* ordered Hf0.5Ti0.5B (P2_1/m), v_Ti^0, 32 atoms/cell: PBE electronic density of states near the Fermi level (within about 0.4 eV) 0.558 states/eV per atom
* EuB6 (Pm-3m), neutral B interstitial, 28-atom cell: PBEsol (remark: doubtful) electronic density of states near the Fermi level (within about 0.4 eV) 0.344 states/eV per atom, spin polarization near the Fermi level 74.00 %
* Nb, Zr_Nb, 1/32 substitution: PBE electronic density of states near the Fermi level (within about 0.4 eV) 1.421 states/eV per atom
* Zr4Ni2N (Fd-3m), Ti substituting for Zr (6-fold site), 1 in 16: PBEsol electronic density of states near the Fermi level (within about 0.4 eV) 0.988 states/eV per atom